r²SCAN-D4//ωB97X-D3(BJ) run on gaseous MoCp2, name: bis(cyclopentadienyl)molybdenum finished: vertical ionization energy = 5.92 eV, adiabatic IE = 5.84 eV
HSE06-D3(BJ)//r²SCAN+rVV10 run on amorphous HfO2 surface with an OH density of 6.7 nm⁻², reaction O-H* + Ru(tmm)(CO)3 → O-Ru(CO)3(tmm·H)* (Ru(tmm)(CO)3 = tricarbonyl(trimethylenemethane)ruthenium) at a full inhibitor layer of (dimethylamino)trimethylsilane (bound by SiMe3(NMe2) + H* → SiC3H9* + C2H7N; 2.5 per nm²), lateral cell area: 1.19 nm² (remark: not checked against measurements; one patch of a glass that a learned potential made) finished: adsorbed-product state energy with respect to the isolated reactants = 0.53 eV